First-principles data

GGA-PBEsol predicts that a neutral Se vacancy (site 1 of 2) in Sc4Se3S (Cmmm) (32-atom cell) has a DOS within ~0.4 eV of EF of 0.508 states/eV per atom.
BEEF-vdW gives a neutral O vacancy (next to 1 Ni and 2 Pt) in a sheet of Pt3NiO8 (36-atom cell) an ionization potential of 7.4 eV.
HSE03 gives P_{O} (4-fold site) in monoclinic K₂Al₂O₃F₂ (C2/m, #12) (1 in every 12 substituted) a calculated energy separation between the highest filled and lowest empty states of 1.798 eV, a total magnetic moment per cell of 1 Bohr magnetons and a largest on-site spin moment of 0.446 Bohr magnetons.
rev-vdW-DF2 gives trigonal RbTlLiMnH₆ (P3m1, #156) a formation energy from the elements of -0.1 eV per atom.
r²SCAN gives the (010) surface of monoclinic ordered In₀.₅Al₀.₅P₀.₅Sb₀.₅ (Cc, #9) (17.0 Å thick film) an electron affinity (EA) of 4.0 eV.
GGA-PBEsol gives a neutral Co vacancy in Ti5Mn4Co (P4/mmm) (40-atom cell) (remark: doubtful: two programs disagree under PBEsol) a DOS within ~0.4 eV of EF of 1.072 states/eV per atom, a total magnetic moment per cell of 7.164 Bohr magnetons and a largest on-site spin moment of 0.945 Bohr magnetons.
MACE-MPA-0 (machine-learned potential) gives rhombohedral MnFe₂Pd₃Ni₃ (R32, #155) a mean atomic volume of 13 A^3/atom.
HSE gives monoclinic MgInAlO₄ (Cm, #8) a calculated max. energy gap near EF of 4.064 eV and a calculated energy separation between the highest filled and lowest empty states of 4.064 eV.
r²SCAN predicts that the (110) surface of tetragonal MgSc₃Ru₂ (P4/mmm, #123) (4.5 Å thick film) has a work function φ of 3.8 eV.
SG4 predicts that the (110) surface of tetragonal Hf₂TiNi (P4/mmm, #123) (4.4 Å thick film) has a DOS within ~0.2 eV of EF of 1.120 states/eV per atom.
HSE predicts that monoclinic BaRuCoO₅ (C2/c, #15) (remark: doubtful) has a net magnetization of 0.1 μ_B/atom.
r²SCAN+rVV10 predicts that Fe_{Mo} (next to 6 Mo, 4 Nb and 4 Ti) in monoclinic Ti₂NbMo₃ (C2, #5) (1 in every 12 substituted) has a DOS within ~0.4 eV of EF of 0.869 states/eV per atom.
GGA-PBEsol gives the (112̄0) surface of hexagonal FeCN₂ (P6₃/mmc, #194) (4.6 Å thick film) (remark: not the ground state) a work function φ of 4.6 eV.
r²SCAN predicts that Ge5Si2C9 (P1) has a DOS within ~0.4 eV of EF of 0.155 states/eV per atom.
r²SCAN predicts that a film with its surfaces parallel to the (110) planes of Zr₄FeAg (slab thickness of about 9 Å) has a work function φ of 3.2 eV.
PET-OMAD-S+D3(BJ) (machine-learned potential) gives InSnI3 (C2/m) (remark: doubtful: it relaxed to a cell whose proportions differ from the given one's by over 8%) a formation energy from the elements of -0.8 eV per atom.